Calculated properties

Compound & Symmetry & System & Method & Remark & Result \\
\hline
Mo$_{2}$Zr$_{5}$ & I4/mmm & in the unit cell of Nb$_{5}$Mo$_{2}$ & optB88-vdW & - & theoretical E$_{gap}$ 0.00 eV \\
Hg$_{3}$CdBe$_{3}$S$_{7}$ & R3m & uniaxial strain ∥ [0001]: -1% & r²SCAN & - & mean atomic volume 20.5 Å3/atom \\
AlCd$_{4}$Hf$_{5}$ & P4/mmm & +0.5% isotropic strain within the (001) plane & GGA-PBEsol & - & mean atomic volume 19.8 Å3/atom \\
Mg$_{6}$S$_{3}$SeTe$_{2}$ & Cm & - & HSE & - & theoretical E$_{gap}$ 2.68 eV \\
tungstenite (tungsten(IV) sulfide) & P6$_{3}$/mmc & - & r2SCAN+rVV10 & - & elastic constant C$_{33}$ 50.63 GPa; elastic constant C$_{44}$ 16.09 GPa; VRH Poisson's ratio 0.214 \\
AuFeY$_{2}$ & P4/mmm & +0.75% isotropic strain within the (001) plane & LDA+SOC & doubtful & largest on-site spin moment 0.152 μB \\
okayamalite (Ca$_{2}$B$_{2}$SiO$_{7}$) & - & +2% strain along the [100] axis, no transverse cell relaxation & GLLB-SC & - & theoretical min. direct gap 9.730 eV \\
C$_{4}$H$_{10}$Cl$_{2}$N$_{10}$Zn & C2/c & P = 16 GPa & rVV10 & doubtful & m$_{e}$* 2.78 mₑ \\
Mo$_{3}$W$_{2}$V$_{2}$ & C2/m & - & AM05 & - & theoretical E$_{gap}$ 0.00 eV \\
MoBaSe$_{3}$ & P6$_{3}$/mmc & P = 1 GPa & r²SCAN & - & mean atomic volume 25.8 Å3/atom \\
CoTa$_{7}$ & Pm$\bar{3}$ & - & SevenNet-0 (machine-learned potential) & - & longitudinal sound velocity v$_{l}$ (polycrystalline) 4.126 km/s; transverse sound velocity v$_{t}$ of the polycrystalline aggregate 1.713 km/s; Debye temperature from elastic constants 222.0 K \\
Tl$_{6}$Pd & P4/mmm & - & WC & - & theoretical E$_{gap}$ 0.00 eV \\
bcc elemental antimony & - & - & r²SCAN & - & average DOS within approximately ±0.2 eV of the Fermi level 0.594 states/eV per atom; average Fermi velocity 14.78 10⁵ m/s \\
famatinite-type Cu$_{3}$AsSe$_{4}$ & - & - & AM05 & - & mean atomic volume 21.6 Å3/atom \\
W$_{3}$Mo$_{3}$Si$_{2}$ & R32 & +2% isotropic strain within the (0001) plane & HSE & - & theoretical E$_{gap}$ 0.00 eV \\
Ru2RhNi2Ga5 & R-3m & -1% uniaxial strain along [0001] & GGA-PBEsol & - & mean atomic volume 12.8 Å3/atom \\
Sn2Ge3Se5 & Immm & -3% biaxial strain in the (001) plane & GGA-PBEsol & - & strain energy 17.65 meV per atom; mean biaxial stress (tension positive) -3.914 GPa \\
Sc$_{2}$MgN & P6$_{3}$/mmc & - & LDA (VWN) & - & theoretical E$_{gap}$ 0.00 eV \\
Sr$_{6}$SbP$_{5}$ & P31m & - & PET-OMat-S (machine-learned potential) & - & G$_{VRH}$ 21.77 GPa; VRH-averaged elastic modulus E 55.43 GPa; elastic constant C$_{11}$ 72.53 GPa; elastic constant C$_{12}$ 31.40 GPa; elastic constant C$_{13}$ 20.96 GPa; elastic constant C$_{33}$ 75.48 GPa \\
Co$_{3}$RhC & Pm$\bar{3}$m & - & HSE & doubtful: it includes the strain energy of another functional's geometry & heat of formation 0.11 eV per atom \\
PtFe$_{3}$ & P2/m & - & PET-OMat-S (machine-learned potential) & - & bulk modulus K 168 GPa \\
GeSeTe & - & free-standing 2D crystal & DFT-LDA & - & average DOS within approximately ±0.2 eV of the Fermi level 0.742 states/eV per atom \\
CdZnSr$_{4}$Si$_{4}$O$_{2}$S$_{12}$ & P$\bar{4}$ & uniaxial strain ∥ [100]: +3% & HSE & - & theoretical E$_{gap}$ 4.24 eV \\
La2FeRhO6 & R-3 & - & SCAN & - & largest on-site spin moment 4.010 μB \\